Computed values

PBE0-D3(BJ)/SMD//B3LYP-D4 with 12 explicit outer waters predicts that the aqueous equilibrium [TiO(H2O)5]²⁺ + HF ⇌ [TiF(OH)(H2O)4]²⁺ + H2O (remark: not checked against measurements, and ωB97M-V/SMD's mean absolute error on binding constants is 1.8 log units; a structure keeps a stray imaginary mode) has a decadic logarithm of Keq at 25 °C of 5.8.